1. GaAlN2 (P4/mmm), at 3 GPa: r2SCAN0 volume 8.6 Å³/atom